Calculated properties

When Na3Cd2SbO6 [C2/m, monoclinic] is calculated with r2SCAN, the voltage to remove the most loosely bound sodium atom is 4.07 V, the effective volume of the most weakly bound Na atom is 0.2 Å3, the binding energy of the most weakly bound Na atom is 4.07 eV, the M_tot(cell with one Na atom removed) − M_tot(pristine cell) is 1 μB and the voltage for removal of the first Na atom is 4.07 V.